Calculated properties

PBEsol+DMFT run on Ba3MnSb2O6 (space group P-3) finished: maximum PM-phase persistent d-shell moment = 4.765 μB, largest unscreened (instantaneous) d-shell local moment = 4.791 μB
PBEsol+DMFT run on ScCoBN (space group P4/nmm), Bi substituting for Sc, 1 in 8 finished: maximum PM-phase persistent d-shell moment = 0.132 μB, largest unscreened (instantaneous) d-shell local moment = 1.409 μB
PBEsol+DMFT run on La2Ni3AgSi4 (space group P-4m2), neutral V_{Ni} (4-fold site), 30-atom cell finished: maximum PM-phase persistent d-shell moment = 0.060 μB, largest unscreened (instantaneous) d-shell local moment = 1.008 μB
PBEsol+DMFT run on B20 CoSi (space group P213), Hf substituting for Co, 25% Hf finished: maximum PM-phase persistent d-shell moment = 0.154 μB, largest unscreened (instantaneous) d-shell local moment = 1.381 μB